Calculated properties

PdTi2ZrO [I4/mcm, #140] was studied in r2SCAN, where its ρ × λ (worst axis) equals 22.8 ×10⁻¹⁶ Ω m².

Au15Pt [P-6m2, #187] was studied in r2SCAN, where its ρ × λ (worst axis) equals 10.7 ×10⁻¹⁶ Ω m².